[DFT-r2SCAN] InCa3O (Pm-3m, no. 221): formation energy = -1.57 eV/atom
[r²SCAN+U, quasi-harmonic to first order] FeBeSiO4 (R-3, no. 148): mean linear thermal expansion at 300 K by r2SCAN+U = 2.9 10⁻⁶/K, mean linear thermal expansion from 300 to 1000 K by r2SCAN+U = 4.9 10⁻⁶/K, mean Grüneisen parameter at 300 K by r2SCAN+U = 0.43, thermal pressure coefficient at 300 K by r2SCAN+U = 1.07 MPa/K
[PBE0] NaAlSi6OC4N14 (P21, no. 4) (remark: without LO-TO splitting): highest zone-center phonon = 2399 cm-1
[DFT-r2SCAN] SrGe2 (I41/amd), (110) surface: work function = 3.44 eV
[DFT-r2SCAN] AuAg2Ge2Si3P6 (Cm, no. 8), (100) face: surface energy = 0.70 J/m2
[r²SCAN+rVV10] Al4AgNaK2S8 (P-1, no. 2): magnetic moment = 0.00 μB/atom
[r²SCAN with the coupling to phonons] Ti4BN2 (Cmcm, no. 63): Sommerfeld coefficient γ in r2SCAN = 7.32 mJ/(mol K²)
[DFT-r2SCAN] AlHo2 (Pnma, no. 62), (210) face: work function = 3.58 eV
[r²SCAN0] CsAlO2 (Fd-3m): calculated least direct gap = 7.58 eV, density = 4.83 g/cm³, energy above competing phases = -166 meV/atom
[r²SCAN+DMFT at 600 K with no U on the anions and a fixed double counting] Co2CsS2 (I4/mmm, no. 139), double counting: fixed, bands: r2scan, kelvin: 600, wavelength: 5000: paramagnet's gap in DMFT's optics = 0.0 eV, reflectance at 5000 nm by DMFT = 82 %, absorption coefficient at 5000 nm by DMFT = 21.3 per μm, weight of the conductivity under 0.5 eV by DMFT, as a share of the bands' = 81 %, solar absorptance of a flat surface by DMFT = 64 %, daylight transmittance of a metal's 10 nm film by DMFT = 80 %
[r²SCAN+rVV10] AuCuAs2Te2 (Cc, no. 9), (110) face: surface energy = 0.40 J/m2
[DFT-HSE06] Ca6PbN2Se (Fm-3m): formation energy = -1.09 eV/atom